Calculated properties

Q: What does DFT (r2SCAN) give for NiZnGa (space group Pmmm)?
A: The energy of formation is -0.28 eV per atom.

Q: What does DFT (r2SCAN) give for cubic TiTaNbW (space group F4̄3m, No. 216)?
A: The shear modulus is 51.0 GPa, the Young's modulus is 140 GPa, the Poisson ratio is 0.38, the density is 12.3 g/cm³, the hydrostatic bulk modulus is 192 GPa and the universal anisotropy index is 0.13.